Compound  System  Functional  Remark  Core-level C 1s binding-energy shift (relative to C bonded to 3 H and C in gaseous Hf(MeCp)2Me(OMe)) [eV]
α-cristobalite SiO2(101) surface with 4.9 single silanol groups per nm²  C atom (in a molecule with no bond to the surface; bonded to 3 H and C; one of 2 alike) of intact adsorbed Hf(MeCp)2Me(OMe), coverage 0.61 × 10¹⁴ cm⁻²  PBEsol ΔSCF on r2SCAN+rVV10 geometries  not checked against measurements  -0.29